First-principles data

Crystal  Symmetry  System  Functional  Average volume per atom [Å3/atom]
trigonal Ge2InGaTe5  P3m1, #156  -  LDA  26.5
GeSi2O6  C2  +1.5% uniaxial strain along [010]  LDA  12.2